InAuAg2 (space group No. 123) | optPBE-vdW | electronic density of states near the Fermi level (within about 0.2 eV): 0.309 states/eV per atom | mean magnitude of the group velocity on the Fermi surface: 11.64 10⁵ m/s | shear modulus (VRH average): 17.43 GPa | VRH Young's modulus: 48.83 GPa | elastic modulus C11: 97.81 GPa | elastic modulus C12: 85.20 GPa
PtCoSi4 (space group No. 123), under 6 GPa pressure | WC | electronic density of states near the Fermi level (within about 0.2 eV): 0.204 states/eV per atom
TiRh3 (space group Pm-3m), +1.5% uniaxial strain along [111] | BEEF-vdW | electronic density of states near the Fermi level (within about 0.2 eV): 0.982 states/eV per atom | mean magnitude of the group velocity on the Fermi surface: 3.866 10⁵ m/s | total energy per atom referenced to zero strain: 3.590 meV/atom | uniaxial stress (+ tensile, − compressive): 5.650 GPa
NbAsP (space group P4/nmm), on the lattice of HfAsP | DFT-PBEsol | electronic density of states near the Fermi level (within about 0.2 eV): 0.434 states/eV per atom | ħω_p (directional average): 4.443 eV | unscreened plasma energy in the basal plane: 4.928 eV | ωp ∥ c: 3.263 eV | direction-averaged ρλ: 13.97 10⁻¹⁶ Ω m² | (ρλ)_ab: 11.52 10⁻¹⁶ Ω m²
Ta2CB (space group No. 164) | DFT (LDA) | electronic density of states near the Fermi level (within about 0.2 eV): 0.528 states/eV per atom
InAuNiPd (space group No. 47), biaxial ε∥ = -3%, (001) plane | rev-vdW-DF2 | electronic density of states near the Fermi level (within about 0.2 eV): 0.292 states/eV per atom | total energy per atom referenced to zero strain: 20.80 meV/atom | half-trace of the in-plane stress tensor (compression negative): -7.475 GPa
AlB2-type VB2 (space group P6/mmm), +3% uniaxial strain along [0001] | hybrid DFT (HSE06) | electronic density of states near the Fermi level (within about 0.2 eV): 0.314 states/eV per atom | mean magnitude of the group velocity on the Fermi surface: 5.994 10⁵ m/s | total energy per atom referenced to zero strain: 11.16 meV/atom | uniaxial stress (+ tensile, − compressive): 15.14 GPa
Si2CGe (space group Pmm2), -0.75% uniaxial strain along [010] | DFT (r2SCAN) | electronic density of states near the Fermi level (within about 0.2 eV): 0.060 states/eV per atom | total energy per atom referenced to zero strain: 0.537 meV/atom | uniaxial stress (+ tensile, − compressive): -1.569 GPa
ZnPdCuSn (space group I-4m2) | DFT (r2SCAN) | electronic density of states near the Fermi level (within about 0.2 eV): 0.273 states/eV per atom | mean magnitude of the group velocity on the Fermi surface: 8.416 10⁵ m/s | ħω_p (directional average): 6.106 eV | unscreened plasma energy in the basal plane: 6.734 eV | ωp ∥ c: 4.601 eV | direction-averaged ρλ: 14.20 10⁻¹⁶ Ω m²
Sn4YSr (space group No. 119) | DFT (LDA) | electronic density of states near the Fermi level (within about 0.2 eV): 0.437 states/eV per atom
NbHf2TiC4 (space group No. 25) | optPBE-vdW | electronic density of states near the Fermi level (within about 0.2 eV): 0.246 states/eV per atom
YPd2Ga (space group P63/mmc), at 9 GPa | DFT (LDA) | electronic density of states near the Fermi level (within about 0.2 eV): 0.508 states/eV per atom
NbCrN (space group P4/nmm), +2% uniaxial strain along [001] | hybrid DFT (HSE06) | electronic density of states near the Fermi level (within about 0.2 eV): 0.293 states/eV per atom | total energy per atom referenced to zero strain: 6.226 meV/atom | uniaxial stress (+ tensile, − compressive): 8.727 GPa
Sc2SeS (space group No. 160) | DFT-PBEsol | electronic density of states near the Fermi level (within about 0.2 eV): 0.207 states/eV per atom | mean magnitude of the group velocity on the Fermi surface: 2.851 10⁵ m/s | shear modulus (VRH average): 63.22 GPa | VRH Young's modulus: 156.8 GPa | elastic modulus C11: 170.2 GPa | elastic modulus C12: 53.76 GPa
AlB4N4P (space group No. 160) | AM05 | electronic density of states near the Fermi level (within about 0.2 eV): 0.037 states/eV per atom
Pd5Mg (space group No. 65), under 4.5 GPa pressure | DFT-PBEsol | electronic density of states near the Fermi level (within about 0.2 eV): 1.005 states/eV per atom
ZnLiPdCa (space group No. 160) | hybrid DFT (HSE06) | electronic density of states near the Fermi level (within about 0.2 eV): 0.398 states/eV per atom | mean magnitude of the group velocity on the Fermi surface: 7.532 10⁵ m/s
Rh5Ta3 (space group No. 65), biaxial ε∥ = -1.6%, (001) plane | WC | electronic density of states near the Fermi level (within about 0.2 eV): 0.817 states/eV per atom
PtTa5 (space group No. 12), biaxial ε∥ = +1.5%, (100) plane | DFT (LDA) | electronic density of states near the Fermi level (within about 0.2 eV): 0.714 states/eV per atom
SnCuSr (space group No. 194) | hybrid DFT (HSE06) | electronic density of states near the Fermi level (within about 0.2 eV): 0.544 states/eV per atom
LaMgPtGe2 (space group I-4m2), on the lattice of SrMgPtGe2 | DFT (r2SCAN) | electronic density of states near the Fermi level (within about 0.2 eV): 0.263 states/eV per atom | ħω_p (directional average): 3.907 eV | unscreened plasma energy in the basal plane: 4.037 eV | ωp ∥ c: 3.634 eV | direction-averaged ρλ: 22.23 10⁻¹⁶ Ω m² | (ρλ)_ab: 22.08 10⁻¹⁶ Ω m²
Pb3Ge3Si2 (space group No. 25) | LAK | electronic density of states near the Fermi level (within about 0.2 eV): 0.121 states/eV per atom
InSc2Zn (space group No. 47) | HSE12s | electronic density of states near the Fermi level (within about 0.2 eV): 0.503 states/eV per atom | mean magnitude of the group velocity on the Fermi surface: 4.303 10⁵ m/s | shear modulus (VRH average): 43.18 GPa | VRH Young's modulus: 108.6 GPa | VRH Poisson's ratio: 0.258 | longitudinal sound velocity vl (polycrystalline): 4.941 km s⁻¹
ZnFe2NiN (space group No. 123) | DFT (LDA) | electronic density of states near the Fermi level (within about 0.2 eV): 0.673 states/eV per atom | electron spin polarization in an energy window around EF: -22.09 % | maximum spin magnetic moment on a single atom: 1.989 μB